Mn₄Co₈ZnGaSn₂ (P4/mmm, #123) by r²SCAN -> bulk modulus K 159 GPa
TiNiGe half-Heusler by PBEsol -> bulk modulus K 161 GPa
Cu2Be3O4 (R-3m) by r2SCAN+U -> bulk modulus K 151 GPa
Ba₃CeSe₇ (Imm2, #44) by r2SCAN+rVV10 -> bulk modulus K 42 GPa
Cd₂PI (P2₁2₁2₁, #19) by r²SCAN -> bulk modulus K 18 GPa
CsLi2Tl2ScF8 (P-3m1) by r²SCAN -> bulk modulus K 42 GPa
Cs₃Rb₆Tl₃Re₁₂Te₂₉Se (R3, #146) by r2SCAN+rVV10 -> bulk modulus K 19 GPa
PbO (Ibam, #72) by r²SCAN -> bulk modulus K 19 GPa; vs experimental value: PbO (phase not stated): bulk modulus = 23.1 GPa
Nb3AlC2 (P63/mmc) by r²SCAN -> bulk modulus K 213 GPa
SrLaC₄ (I4₁/amd, #141) by r²SCAN -> bulk modulus K 74 GPa
CoNi₂ (Immm, #71) by r²SCAN -> bulk modulus K 223 GPa
YMg₃Rh (P2₁/m, #11) by r²SCAN -> bulk modulus K 56 GPa
BaCu₂GeSe₄ (P3₁21, #152) by r2SCAN+rVV10 -> bulk modulus K 54 GPa
CoGe (P6̄2m, #189) by r²SCAN -> bulk modulus K 176 GPa
BeSiAs₂ (Pmc2₁, #26) by r²SCAN -> bulk modulus K 84 GPa
HfAuSn (F4̄3m, #216) by r²SCAN -> bulk modulus K 123 GPa
LaPr₄Ga (P3̄m1, #164) by PBEsol -> bulk modulus K 35 GPa
BaW6Br3Cl11 (P1) by r²SCAN -> bulk modulus K 7 GPa
NaBa₃O₂ (Pmmn, #59) by r²SCAN -> bulk modulus K 10 GPa
Cu₅Be₂Si₂BS₁₀ (I4̄, #82) by r²SCAN -> bulk modulus K 98 GPa
In₃O₃N (R3m, #160) by r²SCAN -> bulk modulus K 154 GPa
Sc₆Ir₁₂Ga₂Al₃Sn (P4/mmm, #123) by r²SCAN -> bulk modulus K 209 GPa
LiTi3N4 (C2/m) by r²SCAN -> bulk modulus K 241 GPa
ScSi (Pnma, #62) by r²SCAN -> bulk modulus K 107 GPa